Simulation summary

| Formula | System | Theory | Remark | Net spin on all the S atoms [electrons] | Net spin on all the Se atoms [electrons] | Net spin on all the Si atoms [electrons] |
|---|---|---|---|---|---|---|
| c-Si | S–Se complex (S_Si–Se_Si), charge +1, spin 1/2, about C3v symmetry | DD-PBE0 on HSE06 geometries | probably depends on the cell's size; sensitive to the k-mesh | 0.02 | 0.02 | 0.96 |